When CoSi (P213) (0.2 at.% excess Si) is calculated with r2SCAN + dilute-defect thermodynamics (remark: this method missed its lab check on diffusion in compounds), the effective activation energy at 300 °C of diffusion by the Co vacancy, formation plus migration is 3.32 eV, the effective activation energy at 300 °C of diffusion by the Si vacancy, formation plus migration is 3.56 eV, the effective activation energy at 300 °C of diffusion by the Co antisite-vacancy pair, formation plus migration is 6.69 eV, the effective activation energy at 300 °C of diffusion by the Si antisite-vacancy pair, formation plus migration is 4.98 eV, the effective activation energy at 300 °C of diffusion by the Co interstitial, formation plus migration is 6.96 eV and the effective activation energy at 300 °C of diffusion by the Si interstitial, formation plus migration is 6.13 eV. We ran PBEsol (partly with r2SCAN force constants) + T-matrix and Boltzmann transport on As on O's site in wurtzite BeO (P63mc) (charge -1, no free-carrier scattering, 1e20 defects/cm³, averaged over directions) (remark: the same calculation in r2SCAN missed its lab check on dopants that give free carriers; the defect's scattering is probably a little low; the change in the bonds probably reaches beyond the atoms calculated) and found that its lattice thermal conductivity at 300 K (free paths limited by boundaries to 20 nm) is 39.9 W/(m K), its lattice thermal conductivity at 300 K (free paths limited by boundaries to 100 nm) is 76.4 W/(m K) and its lattice thermal conductivity at 300 K (free paths limited by boundaries to 1000 nm) is 110 W/(m K). We ran r2SCAN meta-GGA on Cd_Hf in m-HfO₂ (μ_tot(q = 0) = 0 μB, μ_tot(q = -1) = 1 μB) (remark: one charge is never the lowest (negative U); this method missed its lab check) and found that its transition level above valence band (0/-1) is 0.42 eV and its transition level below conduction band (0/-1) is 4.17 eV. When perovskite CaTiO3 with 1 Y for Ti and 1 Ta for Ti in 8 formula units (lowest arrangement found, stress-free, space group P1, pseudocubic axes a ≤ b ≤ c, single domain at 0 K and fixed strain) is calculated with r2SCAN+rVV10 with PBEsol's Born charges and ε∞ (remark: this method missed its lab check; a very soft mode makes the permittivity uncertain along one axis; the cell is polar, so this may be a frozen ferroelectric's response; r2SCAN+rVV10 overestimates undoped CaTiO3's permittivity), the lowest principal static permittivity is 79.6, the middle principal static permittivity is 106 and the highest principal static permittivity is 253. We ran B2GP-PLYP-D3(BJ)//ωB97X-D3(BJ) on the gas-phase dissociation MnCp(OH) → MnCp + OH (remark: not checked against measurements) and found that its bond dissociation energy at 0 K is 4.15 eV. We ran ωB97M-V//ωB97X-D3(BJ) on gaseous IrOBr2⁺ (singlet, cation of: dibromooxoiridium) and found that its electronic energy of the triplet relative to the singlet is 0.17 eV. We ran LAK with a full core hole on r2SCAN geometries on an O atom (neighbours Zn at 1.99 Å (which has 4 O), In at 2.13 Å (5 O), In at 2.29 Å (5 O), In at 2.37 Å (6 O)) in non-crystalline InGaZnO₄ formed by cooling at 270 kelvin per picosecond (no defects, quench #3, broadening = 1 eV, energy calibrated to expt. ZnO peak) (remark: such values missed their lab check; a learned potential made the glass) and found that its onset of the O K-edge absorption (where the cross-section reaches 0.25 Mb) is 531.37 eV, its centroid of the O K-edge absorption (over 528 to 548 eV) is 537.96 eV, its peak energy of the O K-edge absorption (1st of 3 peaks) is 533.1 eV, its peak energy of the O K-edge absorption (2nd of 3 peaks) is 535.8 eV and its peak energy of the O K-edge absorption (3rd of 3 peaks) is 538.0 eV. We ran HSE06-D3(BJ)//r2SCAN+rVV10 on the reaction Ru(PhEt)(Et-chd·H)* + H2 → RuH(PhEt)* + Et-chd·H2 on amorphous Al₂O₃ (7.2 OH/nm²) after the reaction O-H* + Ru(PhEt)(Et-chd) → O-Ru(PhEt)(Et-chd·H)* (lateral cell area: 1.11 nm²) (remark: not checked against measurements; one patch of a glass that a learned potential made; the slab has a lower form) and found that its reaction energy (from the separated reactants to the adsorbed products) is -1.26 eV, its reaction energy (from the separated reactants to the separated products) is -1.29 eV and its desorption energy of the gaseous product is -0.03 eV. We ran HSE06 hybrid DFT on Ti-doped wurtzite GaN with Ti on 18.8% of cation sites and charge-compensating vacancies on 6.25% of cation sites (no applied stress, one SQS realization with cell contents Ga₃₆Ti₉N₄₈) (remark: not checked against measurements) and found that its static permittivity perpendicular to c (at fixed strain) is 10.23 and its static permittivity along c (at fixed strain) is 12.36. We ran DD-PBE0 on HSE06 geometries on Nb on Si's site in alpha-quartz SiO2 (P3221) (charge 0, spin 1/2, about C2 symmetry, nucleus: Nb with 4 O at 1.89 to 1.90 Å, part of the defect and with the most spin) (remark: not checked against measurements) and found that its quadrupole coupling eQVzz/h of ⁹³Nb is -45.0 MHz. When NH2NH adsorbed on Hf/N-terminated HfN(100) is calculated with rev-vdW-DF2 (remark: the program warned about an electronic state), the shortest bond from adsorbate N to surface Hf is 2.14 Å, the longest N-H bond length within the adsorbate is 1.03 Å and the N-N bond length within the adsorbate is 1.45 Å. When the gas-phase dissociative ionization e⁻ + SeH(SiH3) → SeH + SiH3⁺ + 2 e⁻ is calculated with CCSD(T)//ωB97X-D3(BJ) (remark: not checked against measurements), the thermochemical threshold energy at 0 K is 11.28 eV.